First-principles data

- Ba3B2Te6 in R-3c: HSE06 computed least direct gap 2.48 eV, computed band gap with spin-orbit coupling 2.22 eV, density 4.82 g/cm³, energy above competing phases 201 meV/atom
- TlTaO$_3$ in P4mm, tetragonal: HSE06 computed least direct gap 1.78 eV
- CuPSe$_2$ in P2$_1$/c, monoclinic: HSE06 computed least direct gap 1.68 eV, computed band gap with spin-orbit coupling 1.25 eV
- NaTh$_2$(AsO$_4$)$_3$ in Cc, monoclinic: HSE06 computed least direct gap 6.05 eV